Compound  Symmetry  Theory  Result
orthorhombic YNiCu2Zn intermetallic  No. 44  r2SCAN meta-GGA  absorptive part of the interband relative permittivity at 3 eV 10; absorptive part of the interband relative permittivity at 5 eV 5.1
orthorhombic barium gold silicide BaAu4Si  No. 63  r2SCAN meta-GGA  absorptive part of the interband relative permittivity at 3 eV 7.7; absorptive part of the interband relative permittivity at 5 eV 5.0
hexagonal rubidium molybdenum sulfide RbMo3S3  No. 176  r2SCAN meta-GGA  absorptive part of the interband relative permittivity at 0.5 eV 0.00; absorptive part of the interband relative permittivity at 0.75 eV 0.00; absorptive part of the interband relative permittivity at 1 eV 0.00; absorptive part of the interband relative permittivity at 1.25 eV 0.02; absorptive part of the interband relative permittivity at 1.5 eV 0.82; absorptive part of the interband relative permittivity at 2 eV 3.0
AgAu6Sn  P-6m2  r2SCAN meta-GGA  absorptive part of the interband relative permittivity at 0.5 eV 79; absorptive part of the interband relative permittivity at 0.75 eV 73; absorptive part of the interband relative permittivity at 1 eV 54; absorptive part of the interband relative permittivity at 1.25 eV 35; absorptive part of the interband relative permittivity at 1.5 eV 19; absorptive part of the interband relative permittivity at 2 eV 13
IrPdPt2  P4/mmm  r2SCAN meta-GGA  absorptive part of the interband relative permittivity at 3 eV 12; absorptive part of the interband relative permittivity at 5 eV 4.5
tetragonal barium magnesium indium germanide BaMg2InGe  No. 107  r2SCAN meta-GGA  absorptive part of the interband relative permittivity at 3 eV 12; absorptive part of the interband relative permittivity at 5 eV 5.4
trigonal NiCu2Zn6 intermetallic  No. 164  r2SCAN meta-GGA  absorptive part of the interband relative permittivity at 0.5 eV 96; absorptive part of the interband relative permittivity at 0.75 eV 50; absorptive part of the interband relative permittivity at 1 eV 18; absorptive part of the interband relative permittivity at 1.25 eV 11; absorptive part of the interband relative permittivity at 1.5 eV 11; absorptive part of the interband relative permittivity at 2 eV 18
Ce6Pd6P17  I-43m  r2SCAN meta-GGA  absorptive part of the interband relative permittivity at 3 eV 16; absorptive part of the interband relative permittivity at 5 eV 9.4
CaAg2Au2  I4/mmm  r2SCAN meta-GGA  absorptive part of the interband relative permittivity at 0.5 eV 35; absorptive part of the interband relative permittivity at 0.75 eV 14; absorptive part of the interband relative permittivity at 1 eV 9.2; absorptive part of the interband relative permittivity at 1.25 eV 7.7; absorptive part of the interband relative permittivity at 1.5 eV 8.2; absorptive part of the interband relative permittivity at 2 eV 14
hexagonal hafnium gold indium nitride Hf4AuInN2  No. 187  r2SCAN meta-GGA  absorptive part of the interband relative permittivity at 0.5 eV 31; absorptive part of the interband relative permittivity at 0.75 eV 26; absorptive part of the interband relative permittivity at 1 eV 31; absorptive part of the interband relative permittivity at 1.25 eV 35; absorptive part of the interband relative permittivity at 1.5 eV 31; absorptive part of the interband relative permittivity at 2 eV 21
Mg2Pd3Cu  P-3m1  r2SCAN meta-GGA  absorptive part of the interband relative permittivity at 0.5 eV 71; absorptive part of the interband relative permittivity at 0.75 eV 52; absorptive part of the interband relative permittivity at 1 eV 34; absorptive part of the interband relative permittivity at 1.25 eV 23; absorptive part of the interband relative permittivity at 1.5 eV 19; absorptive part of the interband relative permittivity at 2 eV 13
tetragonal Sc2TiAl intermetallic  No. 123  r2SCAN meta-GGA  absorptive part of the interband relative permittivity at 3 eV 12; absorptive part of the interband relative permittivity at 5 eV 5.6
rhombohedral titanium indium carbide Ti5In2C3  No. 166  r2SCAN meta-GGA  absorptive part of the interband relative permittivity at 3 eV 15; absorptive part of the interband relative permittivity at 5 eV 11
tetragonal Lu3NiRh2 intermetallic  No. 123  r2SCAN meta-GGA  absorptive part of the interband relative permittivity at 0.5 eV 79; absorptive part of the interband relative permittivity at 0.75 eV 48; absorptive part of the interband relative permittivity at 1 eV 25; absorptive part of the interband relative permittivity at 1.25 eV 18; absorptive part of the interband relative permittivity at 1.5 eV 12; absorptive part of the interband relative permittivity at 2 eV 9.0
tetragonal Sc3Rh2Ga intermetallic  No. 123  r2SCAN meta-GGA  absorptive part of the interband relative permittivity at 0.5 eV 42; absorptive part of the interband relative permittivity at 0.75 eV 34; absorptive part of the interband relative permittivity at 1 eV 37; absorptive part of the interband relative permittivity at 1.25 eV 30; absorptive part of the interband relative permittivity at 1.5 eV 23; absorptive part of the interband relative permittivity at 2 eV 14
tetragonal hafnium cobalt ruthenium boride HfCoRu2B  No. 123  r2SCAN meta-GGA  absorptive part of the interband relative permittivity at 3 eV 23; absorptive part of the interband relative permittivity at 5 eV 12
orthorhombic calcium lanthanum boride Ca3LaB24  No. 65  r2SCAN meta-GGA  absorptive part of the interband relative permittivity at 0.5 eV 9.3; absorptive part of the interband relative permittivity at 0.75 eV 1.8; absorptive part of the interband relative permittivity at 1 eV 0.54; absorptive part of the interband relative permittivity at 1.25 eV 0.24; absorptive part of the interband relative permittivity at 1.5 eV 0.17; absorptive part of the interband relative permittivity at 2 eV 0.46
tetragonal Sc4IrZn3 intermetallic  No. 123  r2SCAN meta-GGA  absorptive part of the interband relative permittivity at 0.5 eV 19; absorptive part of the interband relative permittivity at 0.75 eV 12; absorptive part of the interband relative permittivity at 1 eV 13; absorptive part of the interband relative permittivity at 1.25 eV 14; absorptive part of the interband relative permittivity at 1.5 eV 19; absorptive part of the interband relative permittivity at 2 eV 15
tetragonal RuIr5 intermetallic  No. 123  r2SCAN meta-GGA  absorptive part of the interband relative permittivity at 0.5 eV 83; absorptive part of the interband relative permittivity at 0.75 eV 58; absorptive part of the interband relative permittivity at 1 eV 49; absorptive part of the interband relative permittivity at 1.25 eV 40; absorptive part of the interband relative permittivity at 1.5 eV 39; absorptive part of the interband relative permittivity at 2 eV 37
trigonal V4W3Ru2 intermetallic  No. 164  r2SCAN meta-GGA  absorptive part of the interband relative permittivity at 3 eV 27; absorptive part of the interband relative permittivity at 5 eV 16
tetragonal Hf2NbRh intermetallic  No. 123  r2SCAN meta-GGA  absorptive part of the interband relative permittivity at 0.5 eV 89; absorptive part of the interband relative permittivity at 0.75 eV 58; absorptive part of the interband relative permittivity at 1 eV 52; absorptive part of the interband relative permittivity at 1.25 eV 39; absorptive part of the interband relative permittivity at 1.5 eV 26; absorptive part of the interband relative permittivity at 2 eV 18
orthorhombic neodymium nickel germanide NdNiGe2  No. 63  r2SCAN meta-GGA  absorptive part of the interband relative permittivity at 0.5 eV 45; absorptive part of the interband relative permittivity at 0.75 eV 26; absorptive part of the interband relative permittivity at 1 eV 20; absorptive part of the interband relative permittivity at 1.25 eV 20; absorptive part of the interband relative permittivity at 1.5 eV 19; absorptive part of the interband relative permittivity at 2 eV 16
trigonal CaScPt2Ga2 intermetallic  No. 164  r2SCAN meta-GGA  absorptive part of the interband relative permittivity at 0.5 eV 37; absorptive part of the interband relative permittivity at 0.75 eV 20; absorptive part of the interband relative permittivity at 1 eV 14; absorptive part of the interband relative permittivity at 1.25 eV 13; absorptive part of the interband relative permittivity at 1.5 eV 13; absorptive part of the interband relative permittivity at 2 eV 9.9
V5Mo2Al  I4/mmm  r2SCAN meta-GGA  absorptive part of the interband relative permittivity at 3 eV 27; absorptive part of the interband relative permittivity at 5 eV 10
YCoRhSi2  I-4m2  r2SCAN meta-GGA  absorptive part of the interband relative permittivity at 3 eV 11; absorptive part of the interband relative permittivity at 5 eV 8.0
CaCuSn2  Cmcm  r2SCAN meta-GGA  absorptive part of the interband relative permittivity at 3 eV 17; absorptive part of the interband relative permittivity at 5 eV 6.1
monoclinic nickel rhodium telluride NiRhTe4  No. 12  r2SCAN+rVV10  absorptive part of the interband relative permittivity at 3 eV 10; absorptive part of the interband relative permittivity at 5 eV 5.5
orthorhombic Ta5Nb6W intermetallic  No. 71  r2SCAN meta-GGA  absorptive part of the interband relative permittivity at 0.5 eV 49; absorptive part of the interband relative permittivity at 0.75 eV 16; absorptive part of the interband relative permittivity at 1 eV 9.5; absorptive part of the interband relative permittivity at 1.25 eV 8.8; absorptive part of the interband relative permittivity at 1.5 eV 10; absorptive part of the interband relative permittivity at 2 eV 13
V2MoRu3  P4/mmm  r2SCAN meta-GGA  absorptive part of the interband relative permittivity at 3 eV 35; absorptive part of the interband relative permittivity at 5 eV 12
tetragonal Sr4AsP2  No. 122  r2SCAN+rVV10  absorptive part of the interband relative permittivity at 3 eV 10; absorptive part of the interband relative permittivity at 5 eV 8.1
CaYPtZn  Amm2  r2SCAN meta-GGA  absorptive part of the interband relative permittivity at 0.5 eV 71; absorptive part of the interband relative permittivity at 0.75 eV 67; absorptive part of the interband relative permittivity at 1 eV 50; absorptive part of the interband relative permittivity at 1.25 eV 34; absorptive part of the interband relative permittivity at 1.5 eV 19; absorptive part of the interband relative permittivity at 2 eV 13
Y3Ni3Al8  C2/m  r2SCAN meta-GGA  absorptive part of the interband relative permittivity at 3 eV 17; absorptive part of the interband relative permittivity at 5 eV 8.5